Calculated properties

* AgMg (C2/m): DFT-PBE density 5.838 g/cc, average nearest-neighbor distance 2.869 angstrom, length of lattice vector a 10.24 angstrom, length of lattice vector b 3.238 angstrom, c 4.787 angstrom, conventional-cell β 108.6 deg; vs measured: AgMg (Pm-3m): density = 6.042 g/cm³ (single crystal, 298 K)
* Li4Zn4As3P (P-43m): HSE06@PBE calculated Eg 1.57 eV
* CsCl-type FeTi(110) slab, 10.3 Å thick layer: DFT-r2SCAN (remark: doubtful) surface formation energy 2.99 J m-2
* CrLiSSe (R3m), neutral sulfur vacancy, periodic cell with 28 atoms: DFT-PBE calculated max. energy gap near EF 0.442 eV, calculated HOMO-LUMO gap 0.000 eV
* HfSSe, nanosheet: SCAN E_vac − E_CBM 5.12 eV
* Ba2NaO6Os (Fm-3m), rubidium incorporated on the barium sublattice, site fraction 1/8: PET-OMat-S (machine-learned potential) substitutional energy 2.87 eV
* HfTiSi2 (P21/m), (010) surface, 9.2 Å film: DFT (LDA) (remark: doubtful: it includes the strain energy of another functional's geometry) surface formation energy 2.23 J m-2
* Ge3Si7 (Cm), gallium incorporated on the silicon sublattice (site 6 of 7), site fraction 1/21: DFT (LDA) length of lattice vector a 12.82 angstrom, length of lattice vector b 3.864 angstrom, c 9.457 angstrom, mean dopant-site bond length (CN = 4) 2.370 angstrom, ΔV_atom/V_atom 0.370 %